Simulation summary

trigonal MgO2H2(0001) on a monoclinic Ga4GeO8(20-1) substrate; r²SCAN+rVV10; work of separation: 0.237 J m-2; shortest distance across the interface: 2.10 Å; interfacial dipole: -1.39 eV
monoclinic As2Te3(201) deposited on cubic InP(110); r²SCAN+rVV10 with HSE06 band edges; valence-band edge of the film above that of the substrate: 0.200 eV; conduction-band edge of the film above that of the substrate: -0.517 eV
hexagonal perovskite Ba5Nb4O15; r²SCAN; magnetic moment: 0.00 μB per atom
orthorhombic SrSn(010) on a fcc Cu(100) substrate, lattice match 3; r²SCAN+rVV10; work of separation: 1.45 J m-2; shortest distance across the interface: 2.79 Å; contact potential difference Φ(film) − Φ(substrate): -2.57 eV